Relaxed structures from a DFT study of a free-standing (211) film of 2 cation layers cut from antipolar orthorhombic (Pbca) ZrO2; indexed on a 10.1 × 5.3 × 5.1 Å cell, bare

They can include metastable forms, forms that only their symmetry keeps from distorting, and reference structures, such as a clean host or a free molecule. Many lattices were held, and may come from another functional. Learned potentials proposed many of the starting structures, and made any amorphous part.

A film (32 O and 16 Zr atoms), relaxed in r2SCAN+rVV10:
48
Lattice="7.3182 0 0 0.2508 12.4445 0 0 0 19.5" pbc="T T F"
O 4.633 3.424 6.989
O 2.139 9.651 7.032
O 4.766 7.639 7.249
O 6.797 5.885 7.349
O 3.517 0.103 7.431
O 2.956 5.907 7.615
O 6.435 9.89 7.605
O 0.07 0.063 7.729
O 1.576 3.104 7.71
Zr 4.857 5.213 7.937
Zr 2.081 11.35 8.024
Zr 3.583 2.19 8.086
Zr 3.054 8.218 8.07
Zr 1.159 5.108 8.214
Zr 6.487 8.011 8.238
Zr 5.531 11.533 8.224
Zr 0.11 1.876 8.745
O 1.127 7.404 8.651
O 3.937 10.222 8.885
O 5.298 1.33 8.986
O 6.887 3.913 9.226
O 1.993 1.179 9.365
O 3.846 3.854 9.415
O 5.359 6.517 9.495
O 1.48 10.557 9.749
O 6.288 11.501 10.036
O 1.584 5.353 10.227
O 3.173 8.072 10.157
O 6.799 8.555 10.294
O 7.246 1.647 10.801
Zr 1.181 7.413 10.799
O 3.837 12.105 10.865
Zr 3.188 10.167 11.029
Zr 5.331 0.733 11.23
Zr 7.269 4.243 11.231
Zr 5.065 7.321 11.315
Zr 1.981 1.031 11.389
Zr 3.522 4.094 11.39
Zr 7.342 10.511 11.45
O 3.755 1.957 11.84
O 6.977 6.307 11.779
O 1.626 3.271 11.935
O 5.486 3.836 11.87
O 4.8 9.252 11.902
O 3.724 6.019 12
O 1.514 9.034 11.97
O 1.671 11.653 12.056
O 6.329 11.925 12.511
